Simulation summary

## Pb3SeTe2 (Immm)
PBEsol results
remark: without LO-TO splitting
highest zone-center phonon: 118 cm⁻¹

## NaInTiF6 (P312)
HISS results
remark: without LO-TO splitting
highest zone-center phonon: 612 cm⁻¹

## NaICl2 (P63/mmc)
PBEsol results
remark: without LO-TO splitting
highest zone-center phonon: 291 cm⁻¹

## VK2Br3F (Immm), on the lattice of K2VCl3F
HSE06 results
remark: without LO-TO splitting
highest zone-center phonon: 398 cm⁻¹

## In3Al2GaSb6 (P31m), -0.75% biaxial strain in the (0001) plane
r2SCAN results
remark: without LO-TO splitting
highest zone-center phonon: 304 cm⁻¹

## InZn2AgSe4 (I-42m), -3% biaxial strain in the (001) plane
HSE06 results
remark: without LO-TO splitting
highest zone-center phonon: 227 cm⁻¹

## Mg2Sb2O7 (C2/m)
HSEsol results
remark: without LO-TO splitting
highest zone-center phonon: 976 cm⁻¹

## ZnCsP (P-6m2)
HSE06 results
remark: without LO-TO splitting
highest zone-center phonon: 305 cm⁻¹

## VAu3S3Se (R3m)
MACE-MPA-0 (machine-learned potential) results
remark: without LO-TO splitting
highest zone-center phonon: 350 cm⁻¹

## Ta4Ti4SiGe3 (Amm2), -1.2% biaxial strain in the (100) plane
MACE-MPA-0 (machine-learned potential) results
remark: without LO-TO splitting
highest zone-center phonon: 362 cm⁻¹

## SnSr4Se5 (R-3m)
PET-MAD-S 1.6 (machine-learned potential) results
remark: without LO-TO splitting
highest zone-center phonon: 202 cm⁻¹

## Ba3CoN2O (P4/mmm)
HSE06 results
remark: without LO-TO splitting
highest zone-center phonon: 733 cm⁻¹